Simulation summary

## Mo3Si in Pm-3n, C trapped at a vacancy of Si
r²SCAN results
remark: not checked against measurements
log10 of the vacancy-to-host-atom ratio at which half of the carbon is trapped at 100 °C: -37.2
log10 of the vacancy-to-host-atom ratio at which half of the carbon is trapped at 400 °C: -21.3
log10 of the vacancy-to-host-atom ratio at which half of the carbon is trapped at 800 °C: -13.9

## bixbyite O3Y2, substitutional Al on the Y site, on the Y site with 6 O neighbours at a mean 2.28 Å, net spin 2 μB at charge +2 and 1 μB at charge +1
DD-r²SCAN results
generalised configuration coordinate offset ΔQ between the +2 and +1 charge states: 2.69 amu^½ Å
maximum ionic displacement between the +2 and +1 charge states: 0.16 Å

## 5-layer stack of InSe in AbbA BccB AbbA CaaC AbbA stacking, sites lettered from the bottom, anions in capitals
HSE06 on r²SCAN+rVV10 geometries results
remark: not checked against measurements
zone-center conduction-band minimum (CBM) measured from the upper-surface vacuum level: -4.451 eV
projected weight of the lowest-energy conduction band state on layer 1 from the bottom: 14 %
projected weight of the lowest-energy conduction band state on layer 2 from the bottom: 25 %
projected weight of the lowest-energy conduction band state on layer 3 from the bottom: 27 %
projected weight of the lowest-energy conduction band state on layer 4 from the bottom: 21 %
projected weight of the lowest-energy conduction band state on layer 5 from the bottom: 12 %

## hydroxylated α-cristobalite SiO2(101) (single silanols, 4.9 OH/nm²), reaction In-O-H* + InMe3 → In-O-InMe2* + CH4 (next cycle's ligand exchange; following O-H* + InMe3 → O-InMe2* + CH4 and then O-InMe2* + H2O → O-InMe(OH)* + CH4 and then O-InMe(OH)* + H2O → O-In(OH)2* + CH4; the grafted In is bonded to one O and one OH of the surface), 1.63 nm² cell
RPBE//r²SCAN+rVV10 results
remark: not checked against measurements; the reference surface relaxed to a lower form; the starting fragment isn't quite the equation's
energy of adsorption of the unreacted species (exothermic taken as negative): 0.16 eV

## baddeleyite-type HfO2, substitutional Mg on the Hf site complexed with substitutional Ti on the Hf site, charge 0, atom: O with 1 O at 1.49 Å, 1 Mg at 2.05 Å and 1 Hf at 2.19 Å, 2.0 Å from the defect
r²SCAN ΔSCF results
remark: such values missed their lab check
O 1s binding energy shift with respect to the corresponding site in the pristine bulk: 2.10 eV
O 1s XPS chemical shift vs. the mean of all oxygen sites in the defect-free crystal: 1.86 eV
initial-state component of the oxygen 1s XPS chemical shift, referenced to the same crystallographic site in the defect-free host: 1.96 eV
final-state contribution to the O 1s core-level shift relative to the same site in the perfect crystal: 0.14 eV

## IrSi in Pnma, vacancy-mediated Sn diffusion, on Si's site, paired with a vacancy of Si, axes b < a < c
PBEsol on r²SCAN geometries results
remark: not checked against measurements; an upper bound; activation energies built on it missed their lab check
activation energy for migration in the [010] direction: 1.57 eV
upper-bound activation energy for migration in three dimensions: 2.88 eV
highest transition-state energy among the impurity hops, referenced to the ground-state impurity–vacancy complex: 0.92 eV

## clean (001) face of TiSi2 in the C54 structure, C atom (in C6O5W; bonded to O and W; C-O 1.15 Å, C-W 2.00 Å; one of 2 alike) of reacted W(CO)6 (split into C6O5W (on Si and Ti) and O (on Si and Ti)), coverage 0.64 per nm²
r²SCAN on r²SCAN+rVV10 geometries results
remark: the thin slab distorts; the surface is metastable, as it has a lower form; other products may be lower; a charge-transfer final state, so the main line may lie higher
Bader charge on core-ionised C, counting the hole's positive charge: 0.15 e
Bader electrons gained by the adsorbate upon core-hole creation (overestimates the charge transfer): 0.81

## amorphous In-Ga-Zn oxide (In:Ga:Zn = 1:3:6), Zn atom (bonded to 4 O; to 5 O without the defect; 2.49 Å from the defect) at an O vacancy holding two H (charge +2; as one H on metal and a hydroxyl; the missing O was bonded to 3 In and 1 Zn; nearest metals In at 2.2 Å, In at 2.4 Å, Zn at 2.5 Å, In at 3.1 Å and In at 3.2 Å)
LAK on r²SCAN geometries results
remark: such values missed their lab check; a learned potential made the glass
electric quadrupole interaction constant C_Q(⁶⁷Zn): 21.9 MHz

## H_i near the nitrided SiO2/4H-SiC(11-20) interface, 4.9 Å into the amorphous SiO2 from interface 2, bonded to 1 O at charge +1, bonded to 1 Si at charge -1, Fermi level at the VBM of 4H-SiC, against H2 molecules
r²SCAN results
remark: one site in one model; not checked against measurements
defect formation energy E_f for q = +1: 0.16 eV
defect formation energy E_f for q = 0: 2.28 eV

## HfS2, P-3m1 phase, with 2.08% of S replaced by Br (6.2 × 10^20 cm^-3), bulk layered crystal, periodic array of neutral dopants, at the undoped r2SCAN+rVV10 lattice, no spin-orbit coupling
HSE06 on r²SCAN+rVV10 geometries results
remark: this method missed its lab check
calculated Eg(charged) − Eg(neutral) for the undoped host with as many extra electrons in jellium: -0.010 eV
optical effective mass for the same electron doping modelled by a uniform neutralising background instead of dopants: 0.653 mₑ
unscreened plasma frequency of the undoped host with the same number of electrons in a jellium background: 1.14 eV

## B1-phase AlN with Zn occupying 12.5% and Sn occupying 12.5% of cation sites, stress-free, one quasi-random Al36Zn6Sn6N48 cell
HSE06 on r²SCAN+rVV10 geometries results
remark: this method missed its lab check
calculated band gap (counting any defect levels): 3.79 eV

## wurtzite BeO in P63mc, interstitial N, in the lowest form on its migration path
HSE06 results
remark: not checked against measurements
P_min (q = -3, EF at VBM), lowest principal value of the elastic dipole tensor Pij (P > 0 for expansion): 24.8 eV
second-largest principal value of the elastic dipole tensor Pij at q = -3 with the Fermi level at the valence band edge (positive sign for expansion): 34.6 eV
P1 in the -3 charge state for EF = Ev (elastic dipole principal values ordered P1 ≥ P2 ≥ P3, positive for dilatation of the crystal): 42.9 eV

## amorphous phase of In-Ga-Zn-O with 5:1:3 cation stoichiometry, O atom (neighbours Ga at 1.85 Å (which has 4 O), Zn at 2.04 Å (4 O), In at 2.11 Å (5 O), Zn at 2.26 Å (4 O); 3.52 Å from the defect) at an O vacancy (charge +2; the missing O was bonded to 1 In, 1 Ga and 1 Zn; nearest metals Ga at 1.8 Å, Zn at 2.1 Å, In at 2.4 Å, Zn at 3.3 Å and In at 3.4 Å)
LAK with a full core hole on r²SCAN geometries results
remark: such values missed their lab check; a learned potential made the glass
defect-induced shift of the same atom's O K-edge onset: 0.59 eV
shift of the intensity-weighted mean energy of the O K-edge absorption vs. the same atom with the defect absent: -0.46 eV

## HfO4Zr in Cmmm, interstitial Co
G0W0 from r²SCAN + r²SCAN relaxation energies results
remark: a lower state may be missing; less sure for a partly filled d or f shell; an unsure finite-size correction; the host's gap may be too narrow; not converged with the cell's size; not checked against measurements
trap level Et − Ev (+4/+3): 0.44 eV

## reaction Ir(hfac)(CO)2* → Ir(CO)2* + hfac* on Ir(111) precovered with 1.2 hfac per nm², 1.61 nm² cell, hfac: hexafluoroacetylacetonate
optB88-vdW//rev-vdW-DF2 results
remark: the same calculation in rev-vdW-DF2 missed its lab check on clean surfaces' barriers; the barrier may be too high, as the path starts above the reactants' lowest state; DFT didn't follow the whole path; the clean surface's value is doubtful; it binds differently on the clean surface
change in transition-state energy from the clean surface, with both energies relative to the gas: 0.36 eV

## w-AlN, substitutional C on the N site complexed with substitutional Hf on the Al site, charge -1, spin 1/2, about Cs symmetry, nucleus: Al with 4 N at 1.90 to 1.94 Å, 2.95 Å from the atom with the most spin, mean of 2 alike
DD-PBE0 on HSE06 geometries results
remark: the isotropic part lacks core polarization
isotropic ²⁷Al HFCC: 18.7 MHz
²⁷Al dipolar hyperfine coupling b (A∥ = a_iso + 2b): 10.3 MHz

## B1-phase AlN with Li occupying 12.5% and Si occupying 25% of cation sites, stress-free, one quasi-random Al30Si12Li6N48 cell
r²SCAN+rVV10 results
mean Bader charge on Al atoms: 2.54 e
mean Bader charge on Li atoms: 0.87 e
mean Bader charge on Si atoms: 3.15 e
mean Bader charge on N atoms: -2.48 e

## the reaction AlH(CH3)2* → Al(CH3)2* + H* on Al-terminated RuAl(100) precovered with 3.1 (Cp) per nm², 1.61 nm² cell
harmonic transition-state theory on rev-vdW-DF2 results
remark: this method missed its lab check on clean surfaces' barriers; an adsorbed state may be short-lived
lg(k_fwd/s⁻¹) at 200 °C: 2.5
lg(k_fwd/s⁻¹) at 300 °C: 4.2
lg(k_fwd/s⁻¹) at 400 °C: 5.3
base-10 logarithm of the per-site reverse rate constant in s⁻¹ at 300 °C and unit coverages: 3.2

## CoAl in Pm-3m, in shear on (001) along [100], other stresses relaxed
PBEsol results
remark: not checked against measurements
engineering shear strain at peak shear stress: 28 %

## H loss from SiH4* to give SiH3* and H* on the Si-terminated (10-12) facet of TaSi2 already carrying 6.5 I adatoms per nm², 1.53 nm² cell
harmonic transition-state theory on RPBE//rev-vdW-DF2 results
remark: the barrier may be far too high, as the path may not begin at the reactant's lowest pose; the surface itself rearranges; the layer rearranges into a higher form than its reference, and a lower one may exist; the search may have missed a lower arrangement of the layer; getting through the layer probably has a higher barrier
log10 of the reactive sticking coefficient at 300 °C, neglecting site blocking by the layer: -19.1

## polar o-Hf0.5Zr0.5O2 co-doped on the cation sublattice with Ge (6.25%) and Ce (6.25%), stress-free, one quasi-random Hf14Zr14Ge2Ce2O64 cell
r²SCAN+rVV10 results
remark: not checked against measurements
mean electronic dielectric constant: 4.99

## reaction of Al(NH2)F2 with NH3 to form Al(NH2)2F and HF in the gas phase
PBE0-D3(BJ)//ωB97X-D3(BJ) results
heat of reaction ΔH at 298 K: 88.0 kJ mol⁻¹

## thermal ALD of Pt on Pt(111) from Pt(acac)2, then O2, then H2, doses: 10 Pa for 2 s then 100 Pa for 10 s then 100 Pa for 10 s, with 5 s purges, acac: acetylacetonate
a mean-field microkinetic model on rev-vdW-DF2 (worse than guessing on published processes) results
remark: this model missed its lab check; the model has no sink for the precursor's carbon, so any that stays limits growth; self-limited growth
net Pt gain per ALD cycle at a substrate temperature of 200 °C: 1.4 atoms/nm²
net Pt gain per ALD cycle at a substrate temperature of 300 °C: 1.7 atoms/nm²
net Pt gain per ALD cycle at a substrate temperature of 400 °C: 0.97 atoms/nm²

## third transition state in the aqueous cleavage of the Si-Si bond of SiF3-Si(SiH3)2GeH3 (a cluster model of SiGe) by HF2⁻, 3 further explicit waters, etchant at 1 mol/L, associative path; at this point: Si-Si breaks
ωB97M-V/SMD//B3LYP-D4 results
bond order (Wiberg) of the Si–Si linkage to the departing fragment: 0.14
IAO atomic charge at the Si centre: 2.04 e
partial charge on the leaving silicon from intrinsic atomic orbital analysis: -0.46 e

## a single Ta adatom on Rh(110)
transition-state theory on r²SCAN+rVV10 with PBEsol's prefactor results
remark: this method missed its lab check on barriers; the adatom is metastable, as it's lower once it enters or rearranges the surface; the slab's magnetism may be an artefact; the prefactor is assumed, and may be tenfold off
kex per path, adatom ↔ surface atom (T = 25 °C): 3.8e+07 s⁻¹
kex per path, adatom ↔ surface atom (T = 100 °C): 3.2e+08 s⁻¹
kex per path, adatom ↔ surface atom (T = 250 °C): 3.7e+09 s⁻¹
kex per path, adatom ↔ surface atom (T = 400 °C): 1.4e+10 s⁻¹

## the gas-phase protolysis Nb(NH2)3F2 + NH3 → Nb(NH2)4F + HF
PW6B95-D3(BJ)//ωB97X-D3(BJ) results
remark: the same calculation in ωB97M-V missed its lab check on transition metals' reaction enthalpies
heat of reaction ΔH at 298 K: 100.7 kJ mol⁻¹

## NiSi2 in Fm-3m, Sb impurity, rich limits set by the pure elements or spontaneous vacancies, ignoring other compounds
r²SCAN results
remark: this method missed its lab check; this route is in doubt
Ni-rich equilibrium activation enthalpy of diffusion via V_Si, with its most stable site as the zero of energy: 0.82 eV
activation energy for Si-vacancy-mediated diffusion at equilibrium under Si-rich conditions, referenced to the most stable site: 0.98 eV

## bare GaN(10-10), reaction Ga(CH3)3(g) → Ga(CH3)2* + CH3* (dissociative adsorption; Ga(CH3)2 goes to the N atom and CH3 to the B atom) at two bonded surface atoms (bare B and bare N), 1.32 nm² cell
RPBE//r²SCAN+rVV10 results
remark: r2SCAN+rVV10 missed its lab check on barriers
activation energy with respect to the adsorbed reactant: 0.88 eV
TS energy vs. separated reactants: 0.91 eV
barrier for the reverse reaction: 0.62 eV

## c-BN, interstitial Ti, neutral, 1e20 defects/cm³, 300 K, relaxation-time approximation
HSE06 (partly with r²SCAN force constants) + T-matrix and Boltzmann transport results
remark: the same calculation in r2SCAN missed its lab check; from a small supercell, whose images affect the defect strongly
frequency at which the cumulative κL reaches 50% of its total: 4.8 THz
phonon mean free path ℓ at which the normalised accumulated κ is 50%: 650 nm

## Ni/Si-terminated NiSi(010) with one Si atom 5.0 Å below the surface replaced by Pd, axes b < a < c
RPBE on rescaled rev-vdW-DF2 geometries results
remark: the same calculation in rev-vdW-DF2 missed its lab check on pure metals
substitutional formation energy E_form (Pd supplied by solid palladium, Si removed to solid silicon): 1.35 eV

## As-doped wurtzite AlN (4.17% anion substitution), stress-free, Al48N46As2 cell, uniform polarization reversal through the layered hexagonal structure
LDA results
remark: not checked against measurements
ferroelectric switching barrier: 263.8 meV per formula unit
relative energy of the reversed state (initial state = 0, dopants not redistributed): 0.0 meV per formula unit
spontaneous polarisation along c, taken as half the switched charge: 130.9 μC/cm²

## RuTi in Pm-3m, vacancy-mediated Pd diffusion, on Ti's site, paired with a vacancy of Ti
PBEsol on r²SCAN geometries results
remark: not checked against measurements; may not be converged with the cell's size
impurity–vacancy binding energy (positive if attractive): -0.38 eV